Calculated properties

We ran r²SCAN+rVV10 on Cs2Si2S5 in R3 and found that its volume is 31.6 Å³ per atom.

We ran HSE06 on yttrium sulfide in Pnma and found that its calculated band gap is 1.42 eV. Experimentally, Y2S3 (monoclinic, P21/m) has a band gap of 2.58 eV.

When CaFeO$_2$Cl in P2$_1$/m is calculated with r²SCAN+U, the net moment is 0.00 μB per atom.

When iron dioxide in I$\bar{4}$ is calculated with r²SCAN+U, the largest atomic moment is 3.65 μB, the magnetisation is 0.23 T, the size of the spin polarisation at Fermi level is 100 % and the lead of parallel spins over the best other order is -49 meV per magnetic atom.

We ran r²SCAN on TiCoH$_5$ in Imm2 and found that its energy of formation is -0.09 eV per atom.

When LuOBr in R-3m is calculated with HSE06+D3, the energy of formation is -3.09 eV per atom.

We ran r²SCAN on CoPd$_2$Te$_2$ in R$\bar{3}$m and found that its density is 7.95 g/cm³, its energy above competing phases is 149 meV/atom, its cohesive energy is 3.64 eV/atom and its states at Fermi level is 0.54 per eV per atom.

When HfBeSi in P6$_3$/mmc is calculated with r²SCAN, the net moment is 0.00 μB per atom.

When Ca$_6$BiO$_8$ in Fm$\bar{3}$m is calculated with r²SCAN (remark: the magnetic order is undecided), the largest atomic moment is 0.05 μB, the magnetisation is 0.02 T, the size of the spin polarisation at Fermi level is 32 % and the lead of parallel spins over the best other order is 1 meV per magnetic atom.

We ran PBE on Cs2Te in P42/mnm and found that its calculated least direct gap is 1.26 eV. Experimentally, Cs2Te (Pnma) has a band gap of 3.3 eV.

We ran r²SCAN+rVV10 on In$_2$GeTe$_4$ in R$\bar{3}$m and found that its energy of formation is -0.27 eV per atom.

When Cs$_2$CuAuBr$_6$ in I4/mmm is calculated with r²SCAN+rVV10, the density is 5.32 g/cm³, the energy above competing phases is -10 meV/atom and the cohesive energy is 2.92 eV/atom.

When TlVCl3 in P63/mmc is calculated with r²SCAN+U, the density is 4.74 g/cm³ and the energy above competing phases is -23 meV/atom.

When Y$_4$Ag$_4$O$_9$ in Cm is calculated with r²SCAN, the calculated band gap is 0.46 eV.

When CuZn$_2$AlS$_4$ in I$\bar{4}$ is calculated with PBE, the net moment is 0.00 μB per atom.

We ran the Wannier-Mott model (on r²SCAN's masses and permittivity) on ordered Hg$_{0.8}$Cd$_{0.2}$O in C2 and found that its binding energy of the exciton by the Wannier-Mott model is 0.296 eV and its radius of the exciton by the Wannier-Mott model is 4.4 Å.

When LuAl$_2$SbTe$_6$ in Pm is calculated with HSE06, the calculated band gap is 1.17 eV.

When LiSrBi in Pnma is calculated with r²SCAN, the density is 5.79 g/cm³, the energy above competing phases is -84 meV/atom and the cohesive energy is 2.89 eV/atom.

We ran r²SCAN on CsWNF$_4$ in P4cc and found that its volume is 19.4 Å³ per atom.

When K2LaBiTe4 in P2/m is calculated with HSE06, the volume is 38.3 Å³ per atom.

When CsCoAlO$_4$ in Pna2$_1$ is calculated with r²SCAN, the energy of formation is -2.00 eV per atom.

We ran r²SCAN on Li2RhF7 in P42/m and found that its net moment is 0.00 μB per atom.

When V$_2$SiO$_4$ in Fd$\bar{3}$m (double counting: following, kelvin: 600) is calculated with PBEsol+DMFT at 600 K, the magnetic ions' share of the states at the poorer edge of the gap by DMFT, taken as 0 if there is no gap or a wide band sets it is 93 %.

We ran r²SCAN on divanadium hydride in P4$_2$/m and found that its density is 5.76 g/cm³, its energy above competing phases is 86 meV/atom, its cohesive energy is 4.00 eV/atom and its states at Fermi level is 0.69 per eV per atom.